K$_3$TeH (#221) | DFT (PBEsol) | computed E$_g$ 2.95 eV
SnKS$_3$ (#2), (001) biaxial strain, ε = -4.5% | r2SCAN+D3(BJ)-ATM | computed minimum vertical band gap 1.843 eV
PbSn$_4$S$_2$Se$_3$ (#44), at 1 gigapascals | PET-OMat-S (machine-learned potential) | atomic volume 26.6 Å3/atom
Zn$_3$CaSeTe$_3$ (#160), (0001) biaxial strain, ε = -1.6% | HSEsol | computed minimum vertical band gap 2.123 eV
GaCd$_2$AgTe$_4$ (#31) | DFT (PBEsol) (remark: without LO-TO splitting) | ω$_{max}$(Γ) 201 1/cm
GaPtHfLi (#216) | DFT (PBEsol) | harmonic mean of the directional hole effective masses 0.630 m₀ | G$_{Hill}$ 73.73 GPa | Young's modulus E in the Hill approximation 190.1 GPa | single-crystal elastic constant C11 202.7 GPa | single-crystal elastic constant C12 124.0 GPa
RbKAu2C4 (P-4m2) | DFT (r2SCAN) (remark: doubtful) | harmonic mean of the directional hole effective masses 0.710 m₀
HfCrAs$_2$ (#164), (0001) biaxial strain, ε = +1% | DFT (PBEsol) | computed E$_g$ 0.00 eV
Bi$_2$Ca$_4$SrO$_2$ (#25) | MACE-MPA-0 (machine-learned potential) | E$_{form}$ -1.82 eV atom⁻¹
Nb2Ge (P4/nmm) | DFT (r2SCAN) | density of states N(E) averaged over approximately E$_F$ ± 0.2 eV 0.510 states/eV per atom | Drude plasma energy ħω_p averaged over directions 4.428 eV | bare in-plane plasma frequency ω$_p$,ab 4.771 eV | ω$_p$ ∥ c 3.645 eV | bulk resistivity × MFP, directional mean 13.57 10⁻¹⁶ Ω m² | in-plane ρ$_0$ × λ (⊥ c) 12.41 10⁻¹⁶ Ω m²
Al$_2$Mg$_2$Se$_3$Te$_2$ (#164) | r2SCAN+D3(BJ) | atomic volume 25.9 Å3/atom
WMo3SSe7 (P3m1), at 4.5 GPa | rVV10 | atomic volume 19.5 Å3/atom
InAuZr$_4$N$_2$ (#187) | MS-B86bl | density of states N(E) averaged over approximately E$_F$ ± 0.2 eV 0.485 states/eV per atom
Zr$_2$Hf$_2$P (#164) | r2SCAN+rVV10 | density of states N(E) averaged over approximately E$_F$ ± 0.2 eV 0.832 states/eV per atom
Ga$_3$AuPt$_2$Mg$_3$ (#189) | r2SCAN+SOC | computed E$_g$ 0.00 eV
NaLaIn2Cl6 (R3) | hybrid DFT (HSE06) | incompressibility 13 GPa
WNb (#227) | DFT (LDA) | minimum optical phonon frequency ω$_{min}$ at the Γ point (imaginary modes negative) 172.2 1/cm
ZrLi$_2$K$_2$Te$_4$ (#21) | DFT (PBEsol) | ε$_s$ 10.9
SrO$_2$ (strontium peroxide) (#71) | mBEEF | computed E$_g$ 2.84 eV
ZnSrSb (#194) | DFT (r2SCAN) | density of states N(E) averaged over approximately E$_F$ ± 0.2 eV 0.454 states/eV per atom | Drude plasma energy ħω_p averaged over directions 3.947 eV | bare in-plane plasma frequency ω$_p$,ab 4.456 eV | ω$_p$ ∥ c 2.652 eV | bulk resistivity × MFP, directional mean 19.72 10⁻¹⁶ Ω m² | in-plane ρ$_0$ × λ (⊥ c) 15.94 10⁻¹⁶ Ω m²
NaICl2 (P63/mmc) | r2SCAN+D3(BJ) (remark: without LO-TO splitting) | ω$_{max}$(Γ) 293 1/cm
SnCdSeTe (#166) | rev-vdW-DF2 | computed E$_g$ 0.00 eV
AgCu$_5$Si (#123), cell parameters taken from Pd$_5$AgSi | DFT (r2SCAN) | density of states N(E) averaged over approximately E$_F$ ± 0.2 eV 0.377 states/eV per atom
ZnCd$_5$Se$_3$Te$_3$ (#156) | DFT (PBEsol) (remark: without LO-TO splitting) | ω$_{max}$(Γ) 216 1/cm
Cu$_2$VNb$_2$ (#69) | DFT (PBEsol) (remark: doubtful: it relaxed to a cell whose proportions differ from the given one's by over 8%) | atomic volume 14.3 Å3/atom
Pt$_3$Fe$_3$Sb$_2$As (#174) | DFT (r2SCAN) | net magnetic moment μ 0.95 Bohr magnetons per atom
Zr$_2$PbCaO$_6$ (#44) | r2SCAN+rVV10 | harmonic mean of the directional hole effective masses 1.797 m₀
Tl$_3$La$_3$S$_3$TeSe$_2$ (#8) | DFT (r2SCAN) | minimum optical phonon frequency ω$_{min}$ at the Γ point (imaginary modes negative) 29.97 1/cm | average ε$_∞$ 6.835 | direction-averaged n(0) 2.614
SnCdS$_2$ (#123) | DFT (PBEsol) | minimum optical phonon frequency ω$_{min}$ at the Γ point (imaginary modes negative) 52.46 1/cm
SnMoHf (#139) | rev-vdW-DF2 | atomic volume 21.2 Å3/atom
AuLuO$_2$ (#166) | N12 | E$_{form}$ -2.17 eV atom⁻¹
Zr2TaIr (P42/mmc), on the lattice of Ti2TaIr | HSEsol | computed E$_g$ 0.00 eV